Compound, Symmetry, System, Method, Remark, Result
4H-SiC, P63mc, "Al on Si's site next to F on C's site, 4H polytype, charge +1, spin 1/2, on the hexagonal site of Si and the quasi-cubic site of C, about Cs symmetry, nucleus: Si with 4 C at 1.88 to 1.92 Å, 2.91 Å from the atom with the most spin, mean of 2 alike", DD-PBE0 on HSE06 geometries, this charge is never the stable one, site spin magnetisation (Voronoi-cell integration) 0.011 electrons
ligand-exchange pathway from ScH2Br + BH3 to ScH3 + BH2Br in the gas phase, -, -, ωB97X-D3(BJ), -, S(products) − S(reactants) at 298 K and 1 bar -0.8 J/(mol K); ZPE contribution to the enthalpy of reaction -5.5 kJ/mol
(001)-oriented polar orthorhombic Hf0.5Zr0.5O2 (space group Pca2_1) between short-circuited (110)-oriented palladium electrodes, -, "tFE = 8 cation layers, ordered alloy, Pd (FCC) strained to match the FE, single domain, abrupt metal/FE interfaces, P = 0 for cubic fluorite", r²SCAN+rVV10, not checked against measurements, second in-plane principal strain ε2 of the electrode lattice-matched to the film (tension positive) -4.9 %; algebraically larger principal strain of the electrode made commensurate with the film (compression negative) -3.1 %
Rh in place of one Si atom 2.5 Å below the Ni/Si-terminated NiSi(111) surface, -, axes b < a < c, BEEF-vdW on rescaled rev-vdW-DF2 geometries, the same calculation in rev-vdW-DF2 missed its lab check on pure metals, "substitutional formation energy E_form (Rh supplied by solid rhodium, Si removed to solid silicon) 1.09 eV; segregation energy E_seg with respect to the same type of site at a depth of 4.9 Å (negative if this site is favoured) -0.35 eV"
zircon-type HfSiO4, -, "Bi at the Hf position (Bi(Hf)), charge 0, spin 1/2, about D2d symmetry, nucleus: O with 1 Si at 1.63 Å, 1 Hf at 2.20 Å and 1 Bi at 2.21 Å, 2.21 Å from the atom with the most spin, mean of 4 alike", hybrid DFT (HSE06), -, integrated p spin density inside the atomic PAW sphere 0.085 electrons
Re₁ on H-passivated diamond(111) (one H per top C atom), -, -, r²SCAN+rVV10, "the adatom is metastable, as it's lower once it enters or rearranges the surface; it has partly or wholly broken a bond of the surface", "shortest distance to an H atom at the most stable adsorption site 1.65 Å; Δz from the clean surface's topmost atom, at the most stable binding site 0.97 Å; atoms-in-molecules (AIM) charge at the lowest-energy site 0.57 e; abs(ms) of the adatom from Hirshfeld partitioning, lowest-energy adsorption site 2.81 μB"
amorphous phase of In-Ga-Zn-O with 2:3:1 cation stoichiometry, -, "Ga atom (with a share of the trapped electrons; neighbours O at 1.85, 1.95 and 2.01 Å; nearest metal In at 2.55 Å; 2.34 Å from the defect) at an O vacancy holding one H (charge -1; as H on metal; the missing O was bonded to 2 In, 1 Ga and 1 Zn; nearest metals In at 1.7 Å, Zn at 2.2 Å, Ga at 2.3 Å, In at 3.1 Å and Ga at 3.4 Å)", LAK ΔSCF on r²SCAN geometries, "not checked against measurements; a learned potential made the glass; it may ionize in a larger cell; metals trap two of the electrons, and in HSE06 such forms are almost never as stable as charge +1; without the cell's charged background, about 0.2 eV higher per unit of positive charge", core-electron binding energy shift ΔCEBE of Ga 2p from the Ga mean in the defect-free film -0.94 eV
a-InGaZnO4 terminated by OH at an areal density of 6.9 nm⁻², -, "band of the Zr-O stretch of O bonded to two Zn and Zr (one mode per cell) at the reacting site before the step O-ZrCl3* + H2O → O-ZrCl2(OH)* + HCl (earlier: ZrCl4 binds at O-H and loses Cl as HCl), in-plane cell area of 1.2 nm²", r²SCAN+rVV10, "such values missed their lab check in r2SCAN+rVV10; one small patch, and a learned potential made the glass; other bonds also changed, which the equation doesn't show", harmonic frequency ω 698 1/cm; harmonic wavenumber ν̃ of the deuterated analogue (D instead of H) 693 1/cm
beta-Ga2O3, -, "S at the O position paired with S at the O position (S(O)–S(O)), charge +1, spin 1/2, on the O site with 3 Ga at a mean 1.91 Å and the O site with 3 Ga at a mean 1.91 Å, about Ci symmetry, nucleus: O with 3 Ga at 1.84 to 1.93 Å, 3.15 Å from the atom with the most spin, mean of 2 alike", hybrid DFT (HSE06), this charge is never the stable one, ¹⁷O Fermi contact term -22.6 MHz; electron–nuclear dipolar coupling constant T for ¹⁷O (A∥ = A_iso + 2T) -4.32 MHz; ¹⁷O CQ 6.86 MHz; asymmetry parameter of the electric-field-gradient (EFG) tensor 0.11; site spin magnetisation (Voronoi-cell integration) 0.029 electrons; spin-up minus spin-down s occupation in the atom's PAW sphere 0.003 electrons
CF2 adsorbed on the hydroxylated (1-102) surface of α-Al2O3 carrying 4.1 terminal and 4.1 bridging OH per nm², -, molecularly adsorbed at 0.82 per nm², r²SCAN+rVV10, "not checked against measurements; at best metastable, as a reacted form is lower in r2SCAN+rVV10", binding energy to the surface (negative if bound) -1.76 eV
amorphous In-Zn oxide (In:Zn = 5:1), -, "O atom (bonded to 3 In and 1 Zn; 2.71 Å from the defect) at an O vacancy holding one H (charge +1; as H on metal; the missing O was bonded to 3 In; nearest metals In at 2.0 Å, In at 2.3 Å, In at 2.3 Å, Zn at 3.0 Å and In at 3.4 Å)", DFT (r2SCAN), such values missed their lab check; a learned potential made the glass, NQCC C_Q for ¹⁷O -1.07 MHz; EFG tensor asymmetry 0.80
ordered Mg0.25Zn0.75Se, "P-43m, #215", "Mo at the Mg position (Mo(Mg)), alloy with an ordered atomic arrangement", hybrid DFT (HSE06), less sure for a partly filled d or f shell; the host's gap may be too narrow, (2+/+) CTL above the VBM 1.02 eV; (2+/+) CTL below the CBM 1.62 eV; (+/0) CTL above the VBM 1.64 eV; (+/0) CTL below the CBM 1.00 eV